DFT results

[r2SCAN] Sc4SnC2Se (P-6m2), (11-20) surface, thickness t = 5.1 Å: electron affinity χ = 3.38 eV
[rVV10] ordered GaTe0.25S0.75 (Cm), isolated sheet, 1L (remark: doubtful): electron affinity χ = 4.16 eV